Calculated properties

L1₂ Al3Sc Σ3 (112)[1-10] symmetric tilt grain boundary with Cl replacing Al (solute coverage of 0.61 nm⁻²) was studied in RPBE (remark: not checked against measurements), where its segregation energy from the same sort of site in bulk Al3Sc (negative if bound) (most stable site) equals -1.22 eV.